Simulation summary

formula, space group, system, method, remark, result
amorphous 2:1:2 indium-gallium-zinc oxide, -, "O atom (bonded to 1 In, 2 Ga and 1 Zn; 3.74 Å from the defect) at an O vacancy (charge +2; the missing O was bonded to 2 In, 1 Ga and 1 Zn; nearest metals Ga at 2.1 Å, Zn at 2.4 Å, In at 2.4 Å, In at 2.6 Å and Ga at 3.2 Å)", HSE06 on r²SCAN geometries, such values missed their lab check; a learned potential made the glass, ¹⁷O QCC (C_Q) -2.65 MHz
nickel monoaluminide, "Pm-3m, no. 221", Mo at the Ni position, r²SCAN + defect scattering theory, not checked against measurements, "residual resistivity increase per at.% of defects, dilute limit 12.7 μΩ cm per at.%"
rhodium metal, "Fm-3m, no. 225", "interstitial He, other low-energy He position, CN = 4 (Rh), 1.65 Å to the nearest regular Rh lattice site", r2SCAN, -, q_Bader(He) -0.10 e; He Bader volume 3.2 Å3
reaction Al(EtCp)(CH3)2* → Al(CH3)2* + (EtCp)* on Al-terminated RuAl(100), -, -, harmonic transition-state theory on RPBE//rev-vdW-DF2, -, "log10 of the forward rate constant in s⁻¹ at 200 °C 7.5; log10 of the forward rate constant in s⁻¹ at 300 °C 8.3; log10 of the forward rate constant in s⁻¹ at 400 °C 8.9; log10 of the reverse rate constant in s⁻¹ at 300 °C, per site at unit coverages 6.7; log10 of the reaction probability per incident gas molecule at 300 °C -9.6"
the reaction AlCl2* → AlCl* + Cl* on Mo(111), -, -, RPBE//rev-vdW-DF2, this method puts whole depositions too far uphill, "reaction energy relative to isolated adsorbed species, without coadsorbate interactions -0.21 eV"
cobalt disilicide, "Fm-3m, no. 225", "Ge at the Si position, element-rich limits at μi = μi(pure element) or where a vacancy formation energy reaches zero, other compounds neglected", r2SCAN, not checked against measurements, heat of solution of bulk germanium at the Co-rich limit 0.16 eV; heat of solution of bulk germanium at the Si-rich limit 0.77 eV
gas-phase reaction Ir(MeCp)(chd) + HF → IrF(chd) + MeCpH, -, "chd: 1,3-cyclohexadiene", r²SCAN-D4//PBE0-D3(BJ), not checked against measurements; the saddle lies below the separated products; the barrier from the reactants' complex may be much higher, "ΔH‡ (298 K), one step, relative to separated reactants 97.4 kJ mol⁻¹"
2H-molybdenum disulphide, -, interstitial N, r²SCAN+rVV10 with HSE06 band edges, a lower state may be missing, highest stable charge state 0.00 e; lower end of the stable charge-state range -1 e
a-SiO2 with an OH site density of 4.1 sites/nm², -, "reaction [C5H7O2]* + MoF6 → F* + [C5H7O2]MoF5* at a full inhibitor layer of acetylacetone (enol) (bound by Hacac → C5H7O2* + H*; 0.7 per nm²), simulation cell cross-section 1.45 nm²", HSE06-D3(BJ)//r²SCAN+rVV10, not checked against measurements; an unconfirmed saddle; one patch of a glass that a learned potential made; the slab has a lower form, transition-state energy relative to the separated reactants 0.40 eV; activation energy from the adsorbed state 1.16 eV
isolated neutral Si–Ca diatomic system, -, "lowest electronic state found, unrestricted calculation", scalar-relativistic r²SCAN, -, difference between the numbers of majority- and minority-spin electrons at 1.6 Å 0.00; difference between the numbers of majority- and minority-spin electrons at 1.8 Å 0.00; difference between the numbers of majority- and minority-spin electrons at 2 Å 2
amorphous InGaZnO4, -, "O atom (bonded to 1 In, 1 Ga and 1 Zn; 3.03 Å from the defect) at an O vacancy (charge 0; the missing O was bonded to 2 In and 1 Zn; nearest metals In at 1.7 Å, In at 2.0 Å, Zn at 2.6 Å, Ga at 3.4 Å and Ga at 3.7 Å)", r2SCAN, not checked against measurements; a learned potential made the glass; with the core hole its sign may differ, "ΔEB(O 1s, initial state) with respect to the pristine-film O average -0.08 eV; initial-state contribution to the O 1s binding energy shift, referenced to the same atom with no defect present 0.41 eV"
gaseous Mo(MeCp)(CO)2, -, name: dicarbonyl(methylcyclopentadienyl)molybdenum, ωB97M-V//ωB97X-D3(BJ), -, lowest-energy spin multiplicity 2
wurtzite-type GaN with calcium substituted on 4.17% and zirconium on 4.17% of the cation sites, -, "0 GPa, Ga44Ca2Zr2N48 quasirandom supercell, single configuration, one polar domain", r²SCAN+rVV10, not checked against measurements, "piezoelectric stress constant e33 1.02 C/m2; piezoelectric stress constant e31 -0.47 C/m2; piezoelectric stress constant e15 -0.32 C/m2; clamped-film piezoelectric coefficient e31,f -0.79 C/m2"
gaseous GeMe(vinyl), -, name: methyl(vinyl)germanium, ωB97M-V//ωB97X-D3(BJ), -, energy change on structural relaxation of the cation after vertical ionization -0.46 eV; anion relaxation energy (E_relaxed − E_neutral geometry) -0.12 eV
a-HfO2 with an OH site density of 6.7 sites/nm², -, "reaction O-H* + HfCp(NMe2)3 → O-Hf(C5H5)(NMe2)2* + HNMe2 (HfCp(NMe2)3 = (cyclopentadienyl)tris(dimethylamido)hafnium) at a full inhibitor layer of trimethoxy(propyl)silane (bound by Si(nPr)(OMe)3 + H* → SiC5H13O2* + CH4O; 2.5 per nm²), less one molecule per cell,, simulation cell cross-section 1.19 nm²", rev-vdW-DF2//r²SCAN+rVV10, not checked against measurements; one patch of a glass that a learned potential made, "transition-state energy relative to the separated reactants 0.68 eV; activation energy from the adsorbed state 1.61 eV; shift of the transition-state energy by the inhibitor, inhibited less uninhibited surface, each at its best site 2.09 eV; reaction energy from the separated reactants to the adsorbed products -0.04 eV; reaction energy to the fully separated products, referenced to the separated reactants -0.18 eV"
SiH2F2 on the Ni/Si-terminated NiSi(010) surface (b < a < c setting), -, -, RPBE//rev-vdW-DF2, the same calculation in rev-vdW-DF2 missed its lab check, "adsorption energy E_ads (negative = bound) -0.21 eV; reaction energy to form it from the gases HF, SiH4 and H2 -2.43 eV"
interstitial H in amorphous In-Ga-Zn-O with an In:Ga:Zn atomic ratio of 10:1:1, -, "177-atom supercell, sample 1", HSE06 (relaxed in HSE06) + transition-state theory with r²SCAN prefactors, "a learned potential made the glass; the activation energy is too high, to judge by measurements", "Ea of defect diffusion in charge state +1, 100–400 °C 1.71 eV; lg(D0 / cm² s⁻¹), charge state +1, Arrhenius fit over 100–400 °C -0.5"
aluminum nitride, -, "Al vacancy neighboring Hf at the Al position, energetically preferred configuration in each charge state", DD-r²SCAN, not checked against measurements, "defect relaxation volume for q = 0 9.7 Å3; strain derivative of the formation energy in charge state 0 under tensile biaxial strain in the (001) plane -368 meV/%; lowest slope of formation energy vs. tensile strain among defect orientations, uniaxial stress along [100], charge 0 -136 meV/%; strain derivative of the defect formation energy for uniaxial stress along [100] (tensile strain positive), charge state 0, maximum over defect orientations -129 meV/%"
gas-phase abstraction Rh(acac)(cod) + H → Rh(CH3C(O)CHC(CH2)O)(cod) + H2, -, "acac: acetylacetonate, cod: 1,5-cyclooctadiene", ωB97M-V//ωB97X-D3(BJ), -, Eckart κ(T) for the highest transition state at T = 100 °C 4.6; Eckart κ(T) for the highest transition state at T = 200 °C 2.5; Eckart κ(T) for the highest transition state at T = 300 °C 1.9; Eckart κ(T) for the highest transition state at T = 400 °C 1.6
Hf(CH3)2Cp2 adsorbed on Hf/N-terminated HfN(100), -, -, r²SCAN+rVV10//rev-vdW-DF2, the same calculation in rev-vdW-DF2 missed its lab check; the program warned about an electronic state, "adsorption energy E_ads (negative = bound) -1.33 eV; E_f [reference phases: Hf(s), CH4(g), H2(g)] 10.87 eV"
gas-phase reaction NHBr2 → NBr2 + H, -, -, ωB97M(2)//PBE0-D3(BJ), not checked against measurements, bond dissociation enthalpy (BDE) at 298 K 348.1 kJ mol⁻¹
Ir(111) (clean surface), -, "Al atom (bonded to 2 C and Cl, and to 3 Ir of the surface) of intact adsorbed AlMe2Cl, coverage = 0.98/nm2", RPBE ΔSCF on r²SCAN+rVV10 geometries, "not checked against measurements; partly dissociated, with a bond stretched by over 18%", "shift in Al 2p3/2 binding energy from that of Al bonded to 2 C and Cl in gas-phase dimethylaluminum chloride (DMAC), after adding the surface's pre-adsorption work function -2.04 eV"
Pca2₁ HfO2 with In on 12.5% and Nb on 12.5% of the cation sites, -, "fully relaxed, one Hf24In4Nb4O64 special quasirandom structure (SQS), single-domain, x_1 along the long axis and x_3 along P, with P referenced to fluorite", HSE06, not checked against measurements, second-order elastic constant C11 265 GPa; second-order elastic constant C22 388 GPa; second-order elastic constant C33 382 GPa; second-order elastic constant C23 122 GPa; second-order elastic constant C13 65 GPa; second-order elastic constant C12 102 GPa
isolated neutral Be–Co diatomic system, -, "lowest-energy electronic solution found, head-on encounter, energy as ECM", scalar-relativistic PBE0, not checked against measurements, r_min at 1000 eV 0.2896 Å; r_min at 3000 eV 0.1749 Å
HfO2 in the polar orthorhombic Pca2_1 structure doped with Sn at 6.25% of cation sites and containing uncompensated O vacancies at 1.56% of O sites, -, "zero external stress, random alloy modelled by one Hf30Sn2O63 SQS", HSE06, not checked against measurements, "B_VRH 192 GPa; isotropic aggregate shear modulus, (GV + GR)/2 108 GPa"
HCN* → CH* + N* on the Si-terminated tetragonal MoSi2(112) surface, -, -, harmonic transition-state theory on r²SCAN+rVV10//rev-vdW-DF2, the same calculation in rev-vdW-DF2 missed its lab check on barriers; the surface itself rearranges, "log10 of the forward rate constant in s⁻¹ at 200 °C 1.9; log10 of the forward rate constant in s⁻¹ at 300 °C 3.9; log10 of the forward rate constant in s⁻¹ at 400 °C 5.3; log10 of the reverse rate constant in s⁻¹ at 300 °C, per site at unit coverages -4.9; log10 of the reaction probability per incident gas molecule at 300 °C 0.0"
bare Ru(0001), -, "reaction Ru(acac)2(CO)2 → Ru(acac)2(CO)* + CO* (Ru(acac)2(CO)2 = bis(acetylacetonato)dicarbonylruthenium) at a full inhibitor layer of aniline (bound by aniline → C6H6N* + ½ H2; 1.9 per nm²), 1.57 nm² cell", rev-vdW-DF2//r²SCAN+rVV10, not checked against measurements, "transition-state energy relative to the separated reactants -1.77 eV; activation energy from the adsorbed state 0.18 eV; shift of the transition-state energy by the inhibitor, inhibited less uninhibited surface, each at its best site 1.22 eV; reaction energy from the separated reactants to the adsorbed products -2.01 eV"
gas-phase reaction In(NEtMe)3 → In(NHMe)(NEtMe)2 + C2H4, -, -, ωB97M-V//PBE0-D3(BJ), not checked against measurements, Δ‡H at 298 K (one step) 260.4 kJ mol⁻¹; one-step activation free energy at 298 K and 1 bar 261 kJ mol⁻¹; one-step activation free energy at 500 K and 1 bar 262 kJ mol⁻¹; one-step activation free energy at 700 K and 1 bar 263 kJ mol⁻¹
interstitial H in non-crystalline In-Ga oxide of metal ratio In:Ga = 1:5, -, "180-atom supercell, sample 1", HSE06 (relaxed in HSE06) + transition-state theory with r²SCAN prefactors, "a learned potential made the glass; the activation energy is too high, to judge by measurements", "Ea of defect diffusion in charge state +1, 100–400 °C 1.42 eV; lg(D0 / cm² s⁻¹), charge state +1, Arrhenius fit over 100–400 °C -1.3"
"Si–Si cleavage in SiH3-SiH3 (Si cluster model, etching species: HF, solvent: water)", -, "3 additional explicit water molecules, 1 M etchant, associative mechanism", ωB97M-V/SMD//B3LYP-D4, "this method missed its lab check; in ωB97M-V/SMD it lies below a neighboring minimum, so is no barrier from that side", Gibbs free energy of the first transition state (Si-F bond formation and 2 H transfers) relative to the separated reactants at 25 °C 84.7 kJ mol⁻¹
"AlMe2(OiPr) adsorbed on fluorinated wurtzite ZnO(10-10), with 11.9 F per nm²", -, "molecular adsorption, coverage 0.75 nm⁻²", r²SCAN+rVV10, "the surface is metastable, as it has a lower form; at best metastable, as a reacted form is lower in r2SCAN+rVV10; a bond of the surface opens", energy cost of deforming the surface to its adsorbed geometry 1.60 eV; deformation energy of the adsorbate 0.98 eV; interaction energy of the deformed adsorbate and surface -5.24 eV; nonlocal correlation contribution to the adsorption energy (dispersion) -0.59 eV
gallium arsenide, -, "B at the As position, energetically preferred configuration in each charge state", r2SCAN, -, "defect relaxation volume for q = 0 -18.5 Å3; strain derivative of the formation energy in charge state 0 under tensile biaxial strain in the (001) plane 96 meV/%; lowest slope of formation energy vs. tensile strain among defect orientations, uniaxial stress along [110], charge 0 6 meV/%; strain derivative of the defect formation energy for uniaxial stress along [110] (tensile strain positive), charge state 0, maximum over defect orientations 88 meV/%"